Simulation summary

Q: What does r2SCAN on HSE06 geometries give for a pair made of a C antisite on the Si site and a C antisite on the Si site (CSi–CSi) in 4H-silicon carbide (4H polytype, charge +1, spin 1/2, on the quasi-cubic site of Si and the quasi-cubic site of Si, about C1 symmetry, nucleus: Si with 4 C at 1.86 to 1.91 Å, 1.91 Å from the atom with the most spin) (remark: the isotropic part lacks core polarization)?
A: The A_iso(²⁹Si) is 31.8 MHz and the silicon-29 dipolar hyperfine coupling constant (A∥ − A_iso)/2 is 1.66 MHz.

Task: estimate the PBEsol on HSE06 geometries result for Au on Si's site next to Te on Si's site in diamond cubic Si (Fd-3m) (charge 0, spin 1/2, about Cs symmetry, nucleus: Si with 4 Si at 2.32 to 2.36 Å, 3.84 Å from the atom with the most spin, mean of 2 alike) (remark: the isotropic part lacks core polarization).
Answer: A_iso(²⁹Si) -20.1 MHz and silicon-29 dipolar hyperfine coupling constant (A∥ − A_iso)/2 -2.49 MHz